At the PBE0-D3(BJ) level, the gas-phase reaction AlMe2(SiMe3) → AlMe2 + SiMe3 shows a Al-Si distance to the leaving ligand in the reactant of 2.473 Å, a total Wiberg-Mayer bond order to the leaving ligand of 0.90, a relaxed force constant of the bond that breaks of 124 N/m, a Bader charge on the leaving ligand in the reactant of -0.63 e and an electronic dissociation energy to unrelaxed fragments of 282 kJ/mol.
At the PBE0-D3(BJ) level, the gas-phase reaction Al(SiH3)Cl2 → AlCl2 + SiH3 shows a Al-Si distance to the leaving ligand in the reactant of 2.430 Å, a total Wiberg-Mayer bond order to the leaving ligand of 0.94, a relaxed force constant of the bond that breaks of 141 N/m, a Bader charge on the leaving ligand in the reactant of -0.55 e and an electronic dissociation energy to unrelaxed fragments of 293 kJ/mol.
According to PBE0-D3(BJ), the gas-phase reaction AlH2(SiMe3) → AlH2 + SiMe3 has a Al-Si distance to the leaving ligand in the reactant of 2.469 Å, a total Wiberg-Mayer bond order to the leaving ligand of 0.93, a relaxed force constant of the bond that breaks of 124 N/m, a Bader charge on the leaving ligand in the reactant of -0.59 e and an electronic dissociation energy to unrelaxed fragments of 283 kJ/mol.